Calculated properties

Q: What does hybrid DFT (HSE06) give for a Fe dopant on a Cd site in zinc-blende CdTe?
A: The shortest Fe–Te bond length, q = 0 is 2.71 Å and the Δr(Fe) from the lattice site, q = 0 is 0.05 Å.